Calculated properties

| crystal | symmetry | system | method | result |
|---|---|---|---|---|
| triclinic Se5SiY5 | P-1, no. 2 | - | HISS | density of states within about 0.4 eV of the Fermi energy 0.185 states/eV per atom |
| Ti2MnIn | P4/mmm | - | v2-sregTM | density of states within about 0.4 eV of the Fermi energy 0.564 states/eV per atom |
| orthorhombic Cd2Hg2SSe3 | Amm2, no. 38 | - | hybrid DFT (HSE06) | calculated VBM–CBM gap 0.71 eV |
| monoclinic Co3Fe2MnPt4 | P2/m, no. 10 | - | DFT (LDA) | magnetic moment per atom 1.49 Bohr magnetons per atom |
| orthorhombic Ag2BrCl (010) | Fmm2, no. 42 | d_slab = 5.9 Å | hybrid DFT (HSE06) | calculated Eg^dir 3.354 eV |
| tetragonal MgNi4P2 | P42/mnm, no. 136 | Al dopant on a Mg site (Al_Mg), 1 out of 4 | r2SCAN+SOC | density of states within about 0.4 eV of the Fermi energy 0.506 states/eV per atom |
| tetragonal AuMg2Rh | P4/mmm, no. 123 | - | MACE-MPA-0 (machine-learned potential) | ΔHf -0.57 eV atom⁻¹ |
| tetragonal AlLiSe2 (110) | I-42d, no. 122 | d_slab = 6.2 Å | hybrid DFT (HSE06) | surface energy per unit area 0.52 J/m2 |
| Fe3Al | Fm-3m | Ru substituting for Al, 1 in 8 | DFT (PBEsol) | substitutional energy 1.39 eV |
| In2Te | P-3m1 | (0001) surface, 22.1 Å film | DFT (LDA) | density of states within about 0.2 eV of the Fermi energy 0.282 states/eV per atom |
| monoclinic NiPdScSi3 | C2/m, no. 12 | Ag dopant on a Pd site (Ag_Pd), 1 out of 8 | HSEsol | density of states within about 0.4 eV of the Fermi energy 0.303 states/eV per atom |
| rhombohedral As3PS4Y8 | R-3m, no. 166 | neutral As-on-S antisite (As_S) (site 2 of 2), 32-atom supercell, referenced to the pure elements | DFT (r2SCAN) | formation energy E_f 0.88 eV |